We ran r2SCAN on BaW6O12 [R-3] and found that its magnetic moment is 0.00 μB/atom.